Simulation summary

orthorhombic Sr5In2Bi6 (110) (Pbam) by r2SCAN+rVV10 => surface energy 0.64 J/m2
Tb2Au2Zn15 (R-3m), (11-20) surface by r2SCAN => surface energy 1.24 J/m2
stannite-type CuZn2GaS4 (001) by r2SCAN => surface energy 0.77 J/m2
tetragonal Y7RhV8O32 (100) (I-4) by r2SCAN (remark: perhaps lowered by a distortion) => surface energy 1.31 J/m2
orthorhombic La2ZrO5 (001) (Pnma) by r2SCAN => surface energy 0.96 J/m2
orthorhombic calcium magnesium dioxide (CaMgO2) (Pmmn), (102) surface plane by r2SCAN => surface energy 0.84 J/m2
hexagonal Zr5Ge3 (11-22) (P63/mcm) by r2SCAN => surface energy 1.80 J/m2
ZrTi4Be5 (P4/mmm), (201) surface by r2SCAN+rVV10 => surface energy 2.84 J/m2